According to r2SCAN-D4//ωB97X-D3(BJ), dissociative ionization of gas-phase SnCl$_4$ by electron impact to give SnCl$_3$⁺ + Cl + 2e⁻ (remark: not checked against measurements) has a thermochemical threshold E$_{th}$(0 K) of 12.24 eV.

At the r2SCAN-D4//ωB97X-D3(BJ) level, the gas-phase dissociative electron attachment e⁻ + CH2FCHF → CHF=CHF + H⁻ (parent molecule: 1,2-difluoroethyl radical) (remark: not checked against measurements) shows a thermochemical threshold E$_{th}$(0 K) of 1.10 eV.

At the PBE0-D3(BJ)//ωB97X-D3(BJ) level, H⁺ ejection from gaseous CHF=CH under electron impact (products: C$_2$HF + H⁺ + 2 e⁻) (parent molecule: 2-fluorovinyl radical) (remark: not checked against measurements) shows a thermochemical threshold E$_{th}$(0 K) of 15.81 eV.

At the PBE0-D3(BJ)//ωB97X-D3(BJ) level, the gas-phase dissociative electron attachment e⁻ + RuCpEt → RuCp + C2H5⁻ (remark: not checked against measurements) shows a thermochemical threshold E$_{th}$(0 K) of 3.43 eV.